Simulation summary

Compound; Case; Method; Remark; Solute energy on the Ti cleavage surface minus that on a substitutional site in bulk Ru (negative means segregation) [eV]
Mn solute at the coincidence interface between Ru(0001) and Ti(0001); 1 solute per 1.01 nm², 16:13 surface unit cell match, twist angle 13.9°, Ti strain 2.2% and 2.2%; r2SCAN meta-GGA; "not checked against measurements; an idealized interface, with no sites tried inside the Ti; the conductor would break within itself first"; 0.41